{"formula": "alpha-SnO", "case": "substitutional Hf on the Sn site (Hf_Sn)", "xc": "r2SCAN+rVV10", "remark": "the spin is unsure", "number of unpaired electrons in the +1 charge state": 1, "on-site magnetic moment of Hf in the +1 charge state, integrated over the PAW sphere [Bohr magnetons]": 0.30}
{"formula": "β-Si3N4", "sg": "P6_3/m", "case": "substitutional P on the N site (P_N), charge 0, on the N site with 3 Si at 1.73 to 1.74 Å, atom: Si with 3 N at 1.72 to 1.74 Å and 1 P at 2.10 Å, 2.1 Å from the defect", "xc": "PBEsol ΔSCF on r2SCAN geometries", "remark": "such values missed their lab check; the frozen core may make Si's shifts 10 to 20% too large", "change in silicon 2p binding energy from its perfect-crystal value [eV]": -0.65}
{"formula": "amorphous phase of In-Ga-Zn-O with 2:1:3 cation stoichiometry", "case": "O atom (bonded to 1 In and 3 Zn; 3.92 Å from the defect) at an O vacancy holding one H (charge -1; as H on metal; the missing O was bonded to 2 In and 2 Zn; nearest metals Zn at 1.9 Å, In at 1.9 Å, Zn at 2.3 Å, In at 2.6 Å and Zn at 3.7 Å)", "xc": "r2SCAN", "remark": "not checked against measurements; a learned potential made the glass; it may ionize in a larger cell; metals trap two of the electrons, and in HSE06 such forms are almost never as stable as charge +1; without the cell's charged background, about 0.2 eV higher per unit of positive charge; with the core hole its sign may differ", "initial-state O 1s core-level binding energy shift relative to the O average in the defect-free film [eV]": -0.66, "ΔEB(O 1s, initial state) with respect to the same site in the defect-free cell [eV]": -0.02}
{"formula": "reaction Cu(cod)* + O* → Cu* + cyclo[CH(O)CH2CH2CHCHCH2CH2CH]* on Cu(111)", "case": "cod: 1,5-cyclooctadiene", "xc": "optB88-vdW//rev-vdW-DF2", "remark": "this method puts whole depositions too far uphill", "ΔE of reaction with adsorbates at infinite separation [eV]": 0.86}
{"formula": "otherwise clean InP(001)-2×4 with mixed dimers", "case": "reaction AsH2C(CH3)3(g) + CH3* → AsHC(CH3)3* + CH4(g) (exchange with a surface group; the molecule's H atom bonds to the surface group's C atom, and the rest of the molecule stays on the surface) at a surface In atom, a neighbouring P bears H, 2.77 nm² cell", "xc": "transition-state theory on rev-vdW-DF2//r2SCAN+rVV10", "remark": "not checked against measurements; a higher saddle may lie on the way; the barrier may be largely the molecule's release from another site", "log10 k (s⁻¹) for barrier crossing from the adsorbed state, 400 °C": 0.5, "log10 k (s⁻¹) for barrier crossing from the adsorbed state, 550 °C": 2.6, "log10 k (s⁻¹) for barrier crossing from the adsorbed state, 700 °C": 4.1}
{"formula": "clean NiSi(010) surface (indexed in Pnma with b as the shortest axis)", "case": "C atom (bonded to H, N and C) of intact adsorbed pyridine, surface coverage 0.89 nm⁻²", "xc": "r2SCAN ΔSCF on r2SCAN+rVV10 geometries", "remark": "its lab check passed, but had no case like this; the thin slab distorts; the surface is metastable, as it has a lower form", "Fermi-referenced C 1s XPS binding energy calibrated to a single measured peak [eV]": 285.06}
{"formula": "β-Ga2O3", "sg": "C2/m", "case": "C on O's site, charge +1, spin 1/2, on the O site with 3 Ga at a mean 1.87 Å, about Cs symmetry, nucleus: Ga with 5 O at 1.91 to 2.10 Å and 1 C at 2.27 Å, 2.27 Å from the atom with the most spin", "xc": "HSE06", "remark": "this charge is never the stable one; the isotropic part lacks core polarization", "smallest-magnitude principal value of the ⁶⁹Ga hyperfine tensor [MHz]": 188, "⁶⁹Ga principal hyperfine coupling constant (second largest in magnitude) [MHz]": 192, "largest-magnitude principal value of the ⁶⁹Ga hyperfine tensor [MHz]": 279}
{"formula": "rock salt Al0.67Sc0.33N with Zn on 12.5% of the cation sites and compensating vacancies on 4.17% of the N sites", "case": "stress-free, one quasi-random Al26Sc16Zn6N46 cell", "xc": "LDA", "remark": "not checked against measurements", "unit-cell parameter a [angstrom]": 4.211}
{"formula": "D024 TiPt3", "sg": "P6_3/mmc", "case": "r2SCAN-relaxed structure", "xc": "r2SCAN+SOC", "a-axis ρ₀λ figure of merit in the constant-mean-free-path approximation [×10⁻¹⁶ Ω m²]": 117, "ρ₀λ product along c (constant mean free path approximation) [×10⁻¹⁶ Ω m²]": 53.1, "ρ·λ (constant-MFP model, with ρ taken as 3/Tr σ) [×10⁻¹⁶ Ω m²]": 83.5}
{"formula": "amorphous phase of In-Ga-Zn-O with 1:4:1 cation stoichiometry", "case": "In atom (neighbours O at 2.09, 2.14, 2.24, 2.25, 2.37 and 2.39 Å; nearest metal Ga at 3.14 Å; 4.68 Å from the defect) at an O vacancy (charge +1; the missing O was bonded to 1 In, 2 Ga and 1 Zn; nearest metals Ga at 1.8 Å, In at 2.3 Å, Zn at 2.7 Å, Ga at 2.8 Å and Zn at 3.2 Å)", "xc": "r2SCAN", "remark": "not checked against measurements; a learned potential made the glass; this method's Ga and In couplings were 30 to 70% too small in two measured radicals; the isotropic part lacks core polarization; this form is never the stable one in HSE06", "isotropic hyperfine parameter a for In-115 [MHz]": 94.6, "¹¹⁵In HFCC (smallest-magnitude principal component) [MHz]": 93.8, "principal value of A(¹¹⁵In) with the second-largest magnitude [MHz]": 94.0, "largest-magnitude principal value of the ¹¹⁵In hyperfine tensor [MHz]": 95.9}
{"formula": "gaseous SnEt3Cl", "case": "name: chlorotriethyltin", "xc": "ωB97M-V//ωB97X-D3(BJ)", "carbon 2p content of the orbital vacated by vertical electron removal [%]": 60, "tin 5p content of the orbital vacated by vertical electron removal [%]": 14, "hydrogen 1s content of the orbital vacated by vertical electron removal [%]": 12, "chlorine 3p content of the orbital vacated by vertical electron removal [%]": 11, "RMS radius of the vertically ionized orbital [angstrom]": 2.3}
{"formula": "reactant complex of the gas-phase reaction Hf(N(CH3)2)3Cp + SiH3OH → Hf(N(CH3)2)3(OSiH3) + CpH", "case": "singlet; second reactant: a molecular model of a lone silanol, in its smallest model; surface modeled: silica", "xc": "r2SCAN-D4//ωB97X-D3(BJ)", "remark": "not checked against measurements", "enthalpy at 298 K with respect to the infinitely separated reactants [kJ/mol]": -51.2}
{"formula": "amorphous phase of In-Ga-Zn-O with 5:1:6 cation stoichiometry", "case": "O atom (bonded to 2 In and 1 Ga; to 3 In and 1 Ga without the defect; 3.43 Å from the defect) at interstitial H (charge -1; as H on metal; nearest metals In at 1.9 Å, Zn at 1.9 Å, Zn at 2.4 Å, In at 2.5 Å and Ga at 3.2 Å)", "xc": "HSE06 on r2SCAN geometries", "remark": "such values missed their lab check; a learned potential made the glass; usually not the lowest form at this charge", "¹⁷O quadrupolar coupling constant C_Q [MHz]": -3.64}
{"formula": "polar o-HfO2 co-doped on the cation sublattice with Al (6.25%) and Ta (6.25%)", "case": "ε_biax = -2%, (001) film, one Hf28Al2Ta2O64 SQS, monodomain, axes: 1 long, 3 along P (P = 0 in fluorite)", "xc": "r2SCAN+rVV10", "remark": "not checked against measurements", "stiffness tensor element c11 [GPa]": 458, "stiffness tensor element c22 [GPa]": 417, "stiffness tensor element c33 [GPa]": 428, "stiffness tensor element c23 [GPa]": 155, "stiffness tensor element c13 [GPa]": 135, "stiffness tensor element c12 [GPa]": 194}
{"formula": "(111)-oriented germanium in which every top surface atom carries one Cl atom", "case": "etch step (*Ge)3GeCl + HF(g) → (*Ge)3GeF + HCl(g) (HF replacing Cl), lateral cell size: 1.25 nm²", "xc": "HSE06-D3(BJ)//r2SCAN+rVV10 with a ωB97M-V cluster correction", "remark": "not checked against measurements", "ΔE_ads prior to reaction (< 0 when bound) [eV]": -0.12, "ΔE (separated reactants → separated products) [eV]": 0.40, "reaction energy from separated reactants to adsorbed products [eV]": 0.18, "desorption energy of the gas-phase product [eV]": 0.22}
{"formula": "third intermediate in the aqueous cleavage of the Si-N bond of Si(NH2)3-NHSiH3 (a cluster model of silicon nitride) by HF with HCl", "case": "3 further explicit waters, etchant at 1 mol/L, its parts already together, associative path; at this point: adduct", "xc": "ωB97M-V/SMD//B3LYP-D4", "WBI(Si–N_leaving)": 0.67, "IAO net charge q(Si) of the central atom [e]": 1.78, "IAO atomic charge on the departing N atom [e]": -1.19}
{"formula": "CH3N(CH)NH2(ads) → CH3NCH(ads) + NH2(ads) on Ni(111)", "xc": "harmonic transition-state theory on rev-vdW-DF2", "remark": "this method missed its lab check on barriers", "decadic logarithm of the forward rate coefficient in s⁻¹ at 200 °C": 9.8, "decadic logarithm of the forward rate coefficient in s⁻¹ at 300 °C": 10.3, "decadic logarithm of the forward rate coefficient in s⁻¹ at 400 °C": 10.6, "log10 of the site-normalized backward rate constant in s⁻¹ at unit coverages, 300 °C": -2.7}
{"formula": "a-InGaZnO4 with an OH site density of 6.9 sites/nm²", "case": "reaction O-H* + Ru(tmm)(CO)3 → O-Ru(CO)3(tmm·H)* (Ru(tmm)(CO)3 = tricarbonyl(trimethylenemethane)ruthenium) at a full inhibitor layer of (dimethylamino)trimethylsilane (bound by SiMe3(NMe2) + H* → SiC3H9* + C2H7N; 3.4 per nm²), less one molecule per cell,, 1.16 nm² periodic slab, gas held at 10 Pa", "xc": "transition-state theory on rev-vdW-DF2//r2SCAN+rVV10", "remark": "not checked against measurements; from a constrained structure, not a true saddle; one patch of a glass that a learned potential made; the product can fall back, so it assumes a further step that takes 1 s; the slab has a lower form; the true top may be higher; with estimated vibrations", "log₁₀ of the net reaction rate per surface site (s⁻¹) at 150 °C, side reactions ignored": -32.4, "log₁₀ of the net reaction rate per surface site (s⁻¹) at 250 °C, side reactions ignored": -28.8, "log₁₀ of the net reaction rate per surface site (s⁻¹) at 350 °C, side reactions ignored": -26.4}
{"formula": "t-Hf0.5Zr0.5O2 (100) slab in vacuum (P42/nmc, 8 cation layers)", "case": "Miller indices referred to a 3.6 × 3.6 × 5.2 Å cell, alternating Hf and Zr planes, 1 O each replaced by 2 F per surface per 37 Å² cell", "xc": "r2SCAN+rVV10", "remark": "not checked against measurements; it may have no barrier to the lower form; only metastable", "mean cation–anion bond length in cation layer 1 (numbered from the surface, average of the two faces) [angstrom]": 2.076, "mean cation–anion bond length in cation layer 2 (numbered from the surface, average of the two faces) [angstrom]": 2.156, "mean cation–anion bond length in cation layer 3 (numbered from the surface, average of the two faces) [angstrom]": 2.144, "mean cation–anion bond length in cation layer 4 (numbered from the surface, average of the two faces) [angstrom]": 2.154}
{"formula": "a Si dangling bond (backed by two Si and one Ge) near the interface of SiO2 on Si0.5Ge0.5(001) strained to Si", "case": "0.8 Å into the Si0.5Ge0.5 from interface 2, total charge 0, reaction: Si• + H2 → Si-H + H", "xc": "HSE06", "remark": "one path at one site in one model; the released atom ends up bonded, not free; this method missed its lab check", "energy barrier from the initial state to the transition state [eV]": 1.05}
{"formula": "intermediate minimum on the potential energy surface for the gas-phase ligand exchange WBr5 + BH3 → WHBr4 + BH2Br", "case": "doublet, with both the old and the new bonds", "xc": "r2SCAN-D4//ωB97X-D3(BJ)", "remark": "not checked against measurements; strong spin-orbit coupling is left out", "enthalpy at 298 K with respect to the infinitely separated reactants [kJ/mol]": -85.3}
{"formula": "amorphous phase of In-Ga-Zn-O with 1:1:2 cation stoichiometry", "case": "O atom (bonded to 2 In and 1 Ga at 1.88 to 2.16 Å), defect-free, melt-quenched sample 3", "xc": "r2SCAN with semicore states", "remark": "such values missed their lab check; a learned potential made the glass", "¹⁷O quadrupolar coupling constant C_Q [MHz]": 3.29}
{"formula": "AlN(10-10) surface with each top-layer Al capped by one NH2 and each top-layer N by one H", "case": "band of the scissor of NH2 bonded to Al (one mode per cell) at the reacting site after the step N-H* + Hf(NEtMe)4 → N-Hf(NEtMe)3* + HNEtMe, slab model with a cell area of 0.9 nm²", "xc": "PBEsol", "remark": "not checked against measurements; the product may have lower forms; rough, from few k-points", "IIR per cell (in-plane, x + y) [km/mol]": 40}
{"formula": "alpha-quartz SiO2", "sg": "P3221", "case": "Sc on Si's site, charge +1, spin 1, about C1 symmetry, nucleus: O with 2 Si at 1.61 Å, 2.57 Å from the atom with the most spin", "xc": "PBEsol on HSE06 geometries", "remark": "a lower, rearranged state exists", "isotropic ¹⁷O HFCC [MHz]": -9.18, "¹⁷O anisotropic HFCC A_aniso (A∥ = A_iso + 2A_aniso) [MHz]": -4.66, "electric quadrupole interaction constant eQV_zz/h of O-17 [MHz]": -4.86, "Voronoi spin population of the atom [electrons]": 0.058}
{"formula": "aqueous conversion of [Co(C2H4NO2)(H2O)4]⁺ (octahedral, quartet, ligand bound by 1 O on N and 1 carbonyl O, protonated at amide N) to [Co(C2H4NO2)(H2O)5]⁺ (octahedral, quartet, ligand bound by 1 O on N, protonated at amide N)", "case": "balanced by liquid water; ligand, in any protonation state: acetohydroxamate", "xc": "PBE0-D3(BJ)/SMD//B3LYP-D4 with no outer waters", "remark": "not checked against measurements", "change in standard Gibbs free energy at 25 °C [kJ/mol]": 24.5}
{"formula": "gas-phase dissociation BMe2(NHtBu) → BMe(NHtBu) + CH3", "xc": "r2SCAN-D4//ωB97X-D3(BJ)", "remark": "not checked against measurements", "dissociation energy at 0 K [eV]": 3.91}
{"formula": "the Σ19 (116)[1-10] symmetric tilt grain boundary in CsCl-type RuAl", "xc": "PBEsol", "remark": "not checked against measurements", "grain boundary energy [J/m2]": 1.582}
{"formula": "gas-phase reaction NbBr3 → NbBr2 + Br", "xc": "a collision-limit estimate on CCSD(T)//PBE0-D3(BJ) with Lindemann falloff", "remark": "not checked against measurements", "lg(k_upper / s⁻¹) at 300 °C, 100 Pa of N2": -18.2}
{"formula": "N-precovered Rh(111) (6.0 N per nm²) with adsorbed RhF", "case": "periodic surface cell of 1.01 square nanometres", "xc": "rev-vdW-DF2", "remark": "this method missed its lab check on clean surfaces; the layer has a lower arrangement that the search missed", "formation energy w.r.t. Rh(s) + HF(g) + H2(g) [eV]": 1.04, "ΔΔE_ads vs. clean surface (positive = weaker binding) [eV]": 0.01}
{"formula": "wurtzite-type GaN containing Ge at 12.5% of cation sites and charge-balancing cation vacancies at 4.17% of cation sites", "case": "stress-free, Ga40Ge6N48 SQS supercell, one configuration", "xc": "LDA", "remark": "not checked against measurements", "electromechanical coupling coefficient k_t² [%]": 1.9}
{"formula": "bare Ru(0001)", "case": "tetrakis(dimethylamido)hafnium adsorbed on a full inhibitor layer of butanethiol (bound by BuSH → C4H9S* + ½ H2; 5.7 per nm²), 1.57 nm² cell", "xc": "optB88-vdW//r2SCAN+rVV10", "remark": "not checked against measurements", "adsorption energy of the intact molecule, negative when bound [eV]": -0.75}
{"formula": "baddeleyite (ZrO2)", "case": "substitutional N on the O site (N_O), charge +2, spin 1/2, on the O site with 3 Zr at a mean 2.09 Å, about C1 symmetry, nucleus: O with 3 Zr at 2.06 to 2.13 Å, 2.72 Å from the atom with the most spin", "xc": "HSE06", "¹⁷O A-tensor eigenvalue of smallest magnitude [MHz]": -3.94, "¹⁷O A-tensor eigenvalue of intermediate magnitude [MHz]": -4.01, "¹⁷O principal hyperfine coupling constant (largest in magnitude) [MHz]": -17.4, "core-polarisation term of the isotropic ¹⁷O HFCC [MHz]": 3.51}